First-principles data

DD-PBE0 predicts that fluorine substituting for oxygen in amorphous indium zinc oxide with In:Zn = 5:1 (at the oxygen site bound to zinc at 1.87 and 1.91 Å and to indium at 2.03 Å before defect formation) (remark: a learned potential made the glass; not checked against measurements; one site in one model) has a reaction energy of filling the O vacancy (negative if favourable) (from ½F2, charge 0 when empty and +1 when filled, Fermi level at the conduction band minimum) of -4.46 eV and a reaction energy of filling the O vacancy (negative if favourable) (from ½F2, charge +2 when empty and +1 when filled, Fermi level at the conduction band minimum) of -4.65 eV.